With r2SCAN, we obtain for a tin dopant on a carbon site in 4H-SiC in P6$_{3}$mc (4H polytype, hexagonal (h) C site, charge +1, 1 unpaired electron) (remark: rough, as its electronic state depends on the k-points) a distance from Sn to Si (the 2 nearest Si) of 2.29 Å, a stretching force constant between Sn and Si (the 2 nearest Si) of 17.0 eV/Å², a distance from Sn to Si (the 3rd nearest Si) of 2.30 Å, a stretching force constant between Sn and Si (the 3rd nearest Si) of 15.1 eV/Å², a distance from Sn to Si (the 4th nearest Si) of 2.35 Å and a stretching force constant between Sn and Si (the 4th nearest Si) of 12.5 eV/Å².